Computed values

Within r²SCAN, triclinic CuWO4 is found to have an averaged Cu self-IFC of 186 N/m, an averaged W self-IFC of 725 N/m and an averaged O self-IFC of 261 N/m. Ca11Fe2N10 [Cm] was studied in r²SCAN, where its averaged Ca self-IFC equals 125 N/m, its averaged Fe self-IFC equals 513 N/m and its averaged N self-IFC equals 175 N/m. Ag3NbSe2S2 [Cmm2] was studied in r²SCAN+rVV10, where its averaged Ag self-IFC equals 70 N/m, its averaged Nb self-IFC equals 328 N/m, its averaged Se self-IFC equals 133 N/m and its averaged S self-IFC equals 148 N/m. ZrIrSb [F-43m] was studied in r²SCAN, where its averaged Zr self-IFC equals 211 N/m, its averaged Ir self-IFC equals 204 N/m and its averaged Sb self-IFC equals 186 N/m. Within r²SCAN, Zr4Al3 [P6/mmm] is found to have an averaged Zr self-IFC of 138 N/m and an averaged Al self-IFC of 116 N/m. Nb7B6C3 [Cmmm] was studied in r²SCAN, where its averaged Nb self-IFC equals 295 N/m, its averaged B self-IFC equals 236 N/m and its averaged C self-IFC equals 242 N/m. barylite (BaBe2Si2O7) [Pnma] was studied in r²SCAN, where its averaged Ba self-IFC equals 74 N/m, its averaged Be self-IFC equals 261 N/m, its averaged Si self-IFC equals 771 N/m and its averaged O self-IFC equals 340 N/m. Within r²SCAN+rVV10, Cs3Y2Br9 [R-3c] is found to have an averaged Cs self-IFC of 17 N/m, an averaged Y self-IFC of 155 N/m and an averaged Br self-IFC of 54 N/m. verbeekite (PdSe2) was studied in r²SCAN, where its averaged Pd self-IFC equals 158 N/m and its averaged Se self-IFC equals 129 N/m. MoO2Te [P-1] was studied in r²SCAN+U, where its averaged Mo self-IFC equals 286 N/m, its averaged O self-IFC equals 160 N/m and its averaged Te self-IFC equals 86 N/m. Within r²SCAN+rVV10, Ba2PCl [R-3m] is found to have an averaged Ba self-IFC of 66 N/m, an averaged P self-IFC of 74 N/m and an averaged Cl self-IFC of 27 N/m. horváthite-(Y) (NaY(CO3)F2) was studied in r²SCAN, where its averaged Na self-IFC equals 53 N/m, its averaged Y self-IFC equals 259 N/m, its averaged C self-IFC equals 921 N/m, its averaged O self-IFC equals 404 N/m and its averaged F self-IFC equals 99 N/m. Zn2GaTaN4 [Pmn2_1] was studied in r²SCAN, where its averaged Zn self-IFC equals 146 N/m, its averaged Ga self-IFC equals 268 N/m, its averaged Ta self-IFC equals 610 N/m and its averaged N self-IFC equals 278 N/m. Sm3NiAlS7 [P6_3] was studied in r²SCAN, where its averaged Sm self-IFC equals 124 N/m, its averaged Ni self-IFC equals 84 N/m, its averaged Al self-IFC equals 221 N/m and its averaged S self-IFC equals 123 N/m. smirnite (Bi2O2(TeO3)) was studied in r²SCAN+rVV10, where its averaged Bi self-IFC equals 202 N/m, its averaged Te self-IFC equals 496 N/m and its averaged O self-IFC equals 171 N/m. CsCoF3 [C2/m] was studied in r²SCAN+U, where its averaged Cs self-IFC equals 43 N/m, its averaged Co self-IFC equals 199 N/m and its averaged F self-IFC equals 83 N/m. LaCu2O4 [I4_1/a] was studied in r²SCAN, where its averaged La self-IFC equals 179 N/m, its averaged Cu self-IFC equals 297 N/m and its averaged O self-IFC equals 178 N/m. Within r²SCAN, NaMgF3 [Pnma] is found to have an averaged Na self-IFC of 53 N/m, an averaged Mg self-IFC of 214 N/m and an averaged F self-IFC of 111 N/m. Within r²SCAN+rVV10, Tl2PdCl6 [Fm-3m] is found to have an averaged Tl self-IFC of 19 N/m, an averaged Pd self-IFC of 373 N/m and an averaged Cl self-IFC of 82 N/m. Within r²SCAN+U, TiV3O8 [P1] is found to have an averaged Ti self-IFC of 409 N/m, an averaged V self-IFC of 413 N/m and an averaged O self-IFC of 227 N/m. ZrMnP [Pnma] was studied in r²SCAN, where its averaged Zr self-IFC equals 206 N/m, its averaged Mn self-IFC equals 162 N/m and its averaged P self-IFC equals 197 N/m. CsBiSiS4 [P2_1/c] was studied in r²SCAN+rVV10, where its averaged Cs self-IFC equals 27 N/m, its averaged Bi self-IFC equals 98 N/m, its averaged Si self-IFC equals 311 N/m and its averaged S self-IFC equals 131 N/m. huntite-type DyAl3(BO3)4 was studied in r²SCAN, where its averaged Dy self-IFC equals 220 N/m, its averaged Al self-IFC equals 320 N/m, its averaged B self-IFC equals 645 N/m and its averaged O self-IFC equals 382 N/m. Y2S3 [Pnma] was studied in r²SCAN, where its averaged Y self-IFC equals 130 N/m and its averaged S self-IFC equals 113 N/m. Within r²SCAN, Li2PdGa [F-43m] is found to have an averaged Li self-IFC of 51 N/m, an averaged Pd self-IFC of 82 N/m and an averaged Ga self-IFC of 88 N/m. Within r²SCAN+rVV10, MgZnSe2 [Pna2_1] is found to have an averaged Mg self-IFC of 100 N/m, an averaged Zn self-IFC of 99 N/m and an averaged Se self-IFC of 127 N/m. LiGdP4O12 [C2/c] was studied in r²SCAN, where its averaged Li self-IFC equals 69 N/m, its averaged Gd self-IFC equals 207 N/m, its averaged P self-IFC equals 1041 N/m and its averaged O self-IFC equals 393 N/m. PdAsS [P2_13] was studied in r²SCAN, where its averaged Pd self-IFC equals 143 N/m, its averaged As self-IFC equals 167 N/m and its averaged S self-IFC equals 128 N/m. Within r²SCAN, MgCoGe [P4/nmm] is found to have an averaged Mg self-IFC of 77 N/m, an averaged Co self-IFC of 170 N/m and an averaged Ge self-IFC of 162 N/m. Li2Cu3(SeO3)2(SeO4)2 [C2/c] was studied in r²SCAN, where its averaged Li self-IFC equals 54 N/m, its averaged Cu self-IFC equals 213 N/m, its averaged Se self-IFC equals 704 N/m and its averaged O self-IFC equals 251 N/m. Within r²SCAN, NaGaO2 [R-3m] is found to have an averaged Na self-IFC of 82 N/m, an averaged Ga self-IFC of 271 N/m and an averaged O self-IFC of 199 N/m. TlCuHfS3 [Cmcm] was studied in r²SCAN, where its averaged Tl self-IFC equals 21 N/m, its averaged Cu self-IFC equals 80 N/m, its averaged Hf self-IFC equals 147 N/m and its averaged S self-IFC equals 125 N/m.